ordered Hg0.2Zn0.8Te in I-4
functional: vdW-DF-cx
effective mass of electrons: 0.05 m₀

cubic perovskite CaHfO3 in Pm-3m, external pressure of 4 GPa
functional: PBE
effective mass of electrons: 0.51 m₀

Al2CS in P3m1, (11-20) in-plane biaxial strain of -0.8%
functional: PBEsol+D3
effective mass of electrons: 0.36 m₀

CdP4 in P4_12_12
functional: r2SCAN
effective mass of electrons: 0.88 m₀

tetragonal BaTiO3 in P4mm, at 7.5 GPa
functional: PBEsol
effective mass of electrons: 0.56 m₀
experiment: BaTiO3 (P4mm) at ambient pressure: electron mass = 6.5 m_e

ordered KLi4Ta0.5Nb0.5O5 in P1, (010) in-plane biaxial strain of +1.6%
functional: optB86b-vdW
remark: doubtful
effective mass of electrons: 5.19 m₀

MoSSe, 2D form, +0.75% in-plane uniaxial strain perpendicular to the shortest lattice vector
functional: PBE
effective mass of electrons: 0.50 m₀

Li8OSe3 in Pm-3m
functional: RPBE
effective mass of electrons: 0.42 m₀

ordered MgHf0.5Zr0.5O3 in Fm-3m
functional: PBE
effective mass of electrons: 0.24 m₀

AlGaIn2OS5 in Cm, uniaxial strain ε = -1.2% along [010]
functional: r2SCAN
effective mass of electrons: 0.20 m₀

ordered GeS0.25Se0.5Te0.25 in Pm
functional: PBEsol
remark: doubtful
effective mass of electrons: 0.22 m₀

ordered Ge0.3Si0.7 in Cm, uniaxial strain ε = +1.2% along [100]
functional: PBE
remark: doubtful
effective mass of electrons: 0.26 m₀

ordered AlP0.5As0.5 in R3m
functional: PBEsol
effective mass of electrons: 0.31 m₀

ordered InTe0.5Se0.375S0.125, 2D form
functional: GLLB-SC
effective mass of electrons: 0.22 m₀

InAl3Se6 in Cm
functional: LDA
effective mass of electrons: 0.11 m₀

ordered Ge0.5Si2.5N4 in Pm, under biaxial strain of +3% in the (001) plane, other dimensions fixed
functional: revPBE
effective mass of electrons: 0.50 m₀